r²SCAN+U gives VBaF₆ (space group P-1) an elastic modulus c45 of 4.8 GPa, an elastic modulus c46 of 5.3 GPa and an elastic modulus c56 of 2.9 GPa.

r²SCAN+rVV10 predicts that Sc₄Te₅Se (space group C2/m) has an elastic modulus c11 of 95.9 GPa, an elastic modulus c12 of 20.8 GPa, an elastic modulus c13 of 22.0 GPa, an elastic modulus c22 of 79.7 GPa, an elastic modulus c23 of 27.5 GPa and an elastic modulus c33 of 65.6 GPa.

r²SCAN gives 5M martensite GaMnNi₂ an elastic modulus c11 of 304 GPa, an elastic modulus c12 of 118 GPa, an elastic modulus c13 of 84.9 GPa, an elastic modulus c22 of 225 GPa, an elastic modulus c23 of 147 GPa and an elastic modulus c33 of 283 GPa.

r²SCAN gives Be₂Cu (space group Fd-3m) an elastic modulus c11 of 325 GPa, an elastic modulus c12 of 56.0 GPa and an elastic modulus c44 of 145 GPa.

r²SCAN+U predicts that Co₂P₃O₁₀ (space group P-1) has an elastic modulus c45 of 1.0 GPa, an elastic modulus c46 of 10.7 GPa and an elastic modulus c56 of -3.2 GPa.

r²SCAN predicts that Zn4BeS5 (space group I-4m2) has an elastic modulus c11 of 144 GPa, an elastic modulus c12 of 35.3 GPa, an elastic modulus c13 of 65.4 GPa, an elastic modulus c33 of 119 GPa, an elastic modulus c44 of 53.7 GPa and an elastic modulus c66 of 25.7 GPa.

r²SCAN gives LiSi₂B (space group P4₂/nmc) an elastic modulus c11 of 255 GPa, an elastic modulus c12 of 29.0 GPa, an elastic modulus c13 of 45.2 GPa, an elastic modulus c33 of 229 GPa, an elastic modulus c44 of 95.2 GPa and an elastic modulus c66 of 71.5 GPa.

r²SCAN gives GaY₂As (space group Cmcm) an elastic modulus c44 of 41.0 GPa, an elastic modulus c55 of 78.2 GPa and an elastic modulus c66 of 41.1 GPa.

r²SCAN gives Pt2Cu3Au2 (space group C2/m) an elastic modulus c44 of 27.1 GPa, an elastic modulus c55 of 44.5 GPa, an elastic modulus c66 of 71.0 GPa, an elastic modulus c15 of 23.7 GPa, an elastic modulus c25 of -0.6 GPa and an elastic modulus c35 of -0.6 GPa.

r²SCAN gives CeO₅Se (space group C2/c) an elastic modulus c46 of -0.7 GPa.

r²SCAN predicts that Ba5Pd2Sb (space group I4/mcm) has an elastic modulus c11 of 42.0 GPa, an elastic modulus c12 of 21.1 GPa, an elastic modulus c13 of 17.3 GPa, an elastic modulus c33 of 34.0 GPa, an elastic modulus c44 of 10.9 GPa and an elastic modulus c66 of 8.7 GPa.

r²SCAN+rVV10 predicts that C₂H₄K₂N₈O₂ (space group P2₁/c) has an elastic modulus c46 of 1.4 GPa.

r²SCAN+U gives V₂Co₂O₇ (space group P2₁/c) an elastic modulus c44 of 59.9 GPa, an elastic modulus c55 of 44.9 GPa, an elastic modulus c66 of 51.9 GPa, an elastic modulus c15 of 13.6 GPa, an elastic modulus c25 of 7.0 GPa and an elastic modulus c35 of 12.7 GPa.

r²SCAN gives Ag3P2O7 (space group Imma) an elastic modulus c11 of 82.6 GPa, an elastic modulus c12 of 89.3 GPa, an elastic modulus c13 of 50.4 GPa, an elastic modulus c22 of 155 GPa, an elastic modulus c23 of 58.7 GPa and an elastic modulus c33 of 67.2 GPa.

r²SCAN predicts that Sn₄Mg₇La₃ (space group C2/m) has an elastic modulus c46 of 0.4 GPa.

r²SCAN predicts that Pt₂LuSi₂ (space group I4/mmm) (remark: elastically unstable) has an elastic modulus c11 of 206 GPa, an elastic modulus c12 of 92.3 GPa, an elastic modulus c13 of 160 GPa, an elastic modulus c33 of 273 GPa, an elastic modulus c44 of 64.9 GPa and an elastic modulus c66 of -27.3 GPa.

r²SCAN predicts that Cu2Ti3O8 (space group C2/m) has an elastic modulus c11 of 175 GPa, an elastic modulus c12 of 69.4 GPa, an elastic modulus c13 of 85.0 GPa, an elastic modulus c22 of 384 GPa, an elastic modulus c23 of 122 GPa and an elastic modulus c33 of 278 GPa.

r²SCAN gives Sn₃CuIr₄La₂ (space group P-4m2) an elastic modulus c11 of 181 GPa, an elastic modulus c12 of 103 GPa, an elastic modulus c13 of 120 GPa, an elastic modulus c33 of 192 GPa, an elastic modulus c44 of 30.5 GPa and an elastic modulus c66 of 40.7 GPa.

r²SCAN+rVV10 gives C₁₀H₁₆Ag₂Br₄N₄ (space group P2₁/c) an elastic modulus c44 of 7.3 GPa, an elastic modulus c55 of 8.0 GPa, an elastic modulus c66 of 4.5 GPa, an elastic modulus c15 of 3.7 GPa, an elastic modulus c25 of 1.8 GPa and an elastic modulus c35 of 0.3 GPa.

r²SCAN predicts that V₅CuK₄O₁₅Cl (space group P4) has an elastic modulus c11 of 123 GPa, an elastic modulus c12 of 58.7 GPa, an elastic modulus c13 of 20.1 GPa, an elastic modulus c33 of 33.7 GPa, an elastic modulus c44 of 13.9 GPa and an elastic modulus c66 of 37.1 GPa.

r²SCAN predicts that In₃NbTi₄ (space group I4/mmm) has an elastic modulus c11 of 202 GPa, an elastic modulus c12 of 41.6 GPa, an elastic modulus c13 of 107 GPa, an elastic modulus c33 of 138 GPa, an elastic modulus c44 of 85.9 GPa and an elastic modulus c66 of 33.1 GPa.

r²SCAN predicts that CuLa₂Si₃ (space group Fmmm) has an elastic modulus c11 of 202 GPa, an elastic modulus c12 of 53.7 GPa, an elastic modulus c13 of 46.9 GPa, an elastic modulus c22 of 143 GPa, an elastic modulus c23 of 51.3 GPa and an elastic modulus c33 of 205 GPa.

r²SCAN predicts that Pd2CuAg6 (space group C2/m) has an elastic modulus c11 of 172 GPa, an elastic modulus c12 of 111 GPa, an elastic modulus c13 of 87.6 GPa, an elastic modulus c22 of 148 GPa, an elastic modulus c23 of 111 GPa and an elastic modulus c33 of 172 GPa.

r²SCAN gives La2RhSi2 (space group C2/m) an elastic modulus c11 of 107 GPa, an elastic modulus c12 of 64.1 GPa, an elastic modulus c13 of 56.0 GPa, an elastic modulus c22 of 119 GPa, an elastic modulus c23 of 67.2 GPa and an elastic modulus c33 of 124 GPa.